Calculated properties

PBEsol predicts that monoclinic K2 S1 Se3 Sr1 Zn2 (Cm, monoclinic) (remark: doubtful: the cell and its end members may not have kept one structure) has an energy relative to the composition-weighted average of K2SrZn2S4 and K2SrZn2Se4 in their C2/m forms of 8.192 meV/atom.

r2SCAN+D3(BJ)-ATM predicts that chalcopyrite ZnGeP2 (I-42d) has a calculated maximum gap around the Fermi energy of 1.412 eV and a calculated energy separation between the highest filled and lowest empty states of 1.412 eV. In the lab, ZnGeP2 (I-42d) shows a band gap of 2.2 eV (chalcopyrite, 0 K, direct).

r2SCAN predicts that a neutral Ni vacancy in monoclinic Ba1 Fe1 Ni1 P2 (C2, monoclinic) (30-atom cell) has an average outward displacement of the defect's nearest neighbors of 0.002 Å and a greatest distance moved by any host atom of 0.034 Å.

PBEsol+DMFT gives Co2Al3Ga (Pn-3m) a highest long-lived on-site d-electron moment in the paramagnetic (PM) phase of 0.138 Bohr magnetons, a largest instantaneous d-shell magnetic moment of 1.313 Bohr magnetons and an effective mass enhancement of 1.275.

BEEF-vdW gives Ir substituting for Si (site 2 of 2) in SiSe2 (P21/c) (1 in 8) a maximum site-projected spin moment of 0.466 Bohr magnetons.

PBEsol predicts that orthorhombic Si1 Ti5 (Cmmm, orthorhombic) (remark: doubtful: it relaxed to a cell whose proportions differ from the given one's by over 8%) has an average DOS within approximately ±0.4 eV of the Fermi level of 1.324 states/eV per atom.

r2SCAN predicts that a neutral Zn vacancy (site 1 of 3) in monoclinic ordered Mg0.25Zn0.75O (P2_1/m, monoclinic) (32-atom cell, from the pure elements) has a defect formation energy of 5.0 eV.

r2SCAN+rVV10 predicts that the (110) tetragonal Al1 Cu1 Mg2 surface (P4mm, tetragonal) (8.5 Å film) has a work function Φ of 4.0 eV.

rev-vdW-DF2 gives Pt2S3Se (Pm) a cell volume per atom of 19 Å^3/atom.

HSE03 predicts that a neutral Sb vacancy in tetragonal La6 Sb1 Sn1 (P4/mmm, tetragonal) (32-atom cell) has an average DOS within approximately ±0.4 eV of the Fermi level of 1.077 states/eV per atom.

r2SCAN predicts that substitutional In on the Hg site (next to 4 Te) in rhombohedral ordered Cd0.6Hg0.4S0.2Te0.8 (R3m, rhombohedral) (1 in 8) has a length of lattice vector a of 4.564 Å, a unit-cell parameter c of 55.74 Å, an average bond length at the dopant site (4 nearest neighbors) of 2.836 Å and a relative change in volume per atom of 0.696 %.

rVV10 predicts that a neutral S antisite on the Te site (next to 2 Ge and 1 Sn) in monoclinic ordered Sn0.5Ge0.5S0.25Te0.75 (Pm, monoclinic) (32-atom cell, from the pure elements) has a defect formation energy of -0.5 eV.

optB88-vdW gives a neutral S vacancy (next to 1 Cd and 3 Zn) in monoclinic ordered Cd0.4Zn0.6S0.6Se0.4 (Cm, monoclinic) (30-atom cell, from the pure elements) (remark: doubtful: it includes the strain energy of another functional's geometry) a defect formation energy of 3.2 eV.

optB88-vdW predicts that the (100) surface of SrMg2Zn2 (I4/mmm) (6.6 Å film) (remark: doubtful: it includes the strain energy of another functional's geometry) has a surface energy σ of 0.8 J m⁻².

r2SCAN gives substitutional Cd on the In site in rhombohedral B2 In1 O6 Sr1 (R-3, rhombohedral) (1 in 4) a ΔE_sub of 3.2 eV.

HSE06 predicts that monoclinic Al2 Mg1 S1 Se3 (Cm, monoclinic) has a G_VRH of 20.77 GPa, a VRH Young's modulus of 53.33 GPa, an energy relative to the composition-weighted average of MgAl2Se4 and MgAl2S4 in their I-42m forms of 4.063 meV/atom, a Poisson's ratio (Voigt–Reuss–Hill average) of 0.283, a longitudinal sound speed in the polycrystalline material of 4.515 km s⁻¹ and an aggregate shear-wave velocity VS of 2.481 km s⁻¹.

PBEsol gives a (001) film of Ni4Au2Si7 (about 8 Å thick) an average DOS within approximately ±0.2 eV of the Fermi level of 0.467 states/eV per atom.

PBEsol predicts that Ag substituting for Pd (14-fold site) in Mg2Pd5P2 (P4/mmm) (1 in 20) has a ΔE_sub of 0.7 eV.

M05 gives substitutional Ta on the W site (site 1 of 2) in rhombohedral O6 Sr3 W1 (R-3, rhombohedral) (1 in 4) a calculated maximum gap around the Fermi energy of 4.638 eV, a calculated energy separation between the highest filled and lowest empty states of 1.215 eV, a cell spin magnetic moment of 1 Bohr magnetons and a maximum site-projected spin moment of 0.154 Bohr magnetons.

r2SCAN gives rhombohedral Cr5 Fe3 Mn3 Si5 (R3m, rhombohedral) (remark: doubtful) a calculated band gap of 0.0 eV.

r2SCAN+rVV10 predicts that Na substituting for Zr in Zr2Fe2In (P4/mbm) (1 in 12) has a ΔE_sub of 2.5 eV.

SevenNet-l3i5 (machine-learned potential) predicts that substitutional Ga on the Sn site in cubic Fe2 Sn1 Ta1 (Fm-3m, cubic) (1 in 8) (remark: not the ground state) has a ΔE_sub of -0.8 eV.

HSE06 gives substitutional Cd on the Cu site in orthorhombic Cu1 Hf1 In1 Se4 (Imma, orthorhombic) (1 in 4) a calculated maximum gap around the Fermi energy of 0.803 eV and a calculated energy separation between the highest filled and lowest empty states of 0.000 eV.

HISS predicts that the (100) tetragonal Al4 Co1 Ni1 Ru2 surface (I4/mmm, tetragonal) (4.2 Å film) (remark: doubtful: it includes the strain energy of another functional's geometry) has a surface energy σ of 2.6 J m⁻².

r2SCAN gives substitutional Pb on the In site (site 2 of 3) in monoclinic Cu6 In6 La1 (C2/m, monoclinic) (1 in 12) an average DOS within approximately ±0.4 eV of the Fermi level of 0.276 states/eV per atom.

HSE06 gives substitutional Sc on the Hf site in tetragonal Ca1 Hf2 Ir2 (I4/mmm, tetragonal) (1 in 10) an average DOS within approximately ±0.4 eV of the Fermi level of 0.490 states/eV per atom.

rVV10 predicts that substitutional Sb on the Si site in D88 Ti5Si3 (1 in 18) has an average DOS within approximately ±0.4 eV of the Fermi level of 0.752 states/eV per atom.

PET-OMat-S (machine-learned potential) gives rhombohedral In3 Mg1 Sr4 (R-3m, rhombohedral) a G_VRH of 12.66 GPa, a VRH Young's modulus of 32.57 GPa, an elastic tensor component C11 of 52.50 GPa, an elastic tensor component C12 of 15.24 GPa, an elastic tensor component C13 of 8.10 GPa and an elastic tensor component C33 of 60.51 GPa.

AM05 gives a neutral La vacancy in tetragonal La2 Mn1 N1 Zn1 (P4/mmm, tetragonal) (30-atom cell) an average DOS within approximately ±0.4 eV of the Fermi level of 0.734 states/eV per atom, a cell spin magnetic moment of 0.000 Bohr magnetons and a maximum site-projected spin moment of 2.974 Bohr magnetons.

LDA predicts that a two-dimensional structure of rhombohedral S6 Sn2 Ti1 (R-3, rhombohedral) (1 layer) has an electron affinity χ of 6.5 eV.

r2SCAN predicts that substitutional Bi on the Sn site (next to 3 Ge and 1 Sn) in triclinic Ge6 Si1 Sn5 (P1, triclinic) (1 in 10) has an average DOS within approximately ±0.4 eV of the Fermi level of 0.157 states/eV per atom.

r2SCAN gives orthorhombic Mg1 O4 S1 (Pmn2_1, orthorhombic) a length of lattice vector a of 5.907 Å, a unit cell dimension b of 4.701 Å and a unit-cell parameter c of 4.624 Å.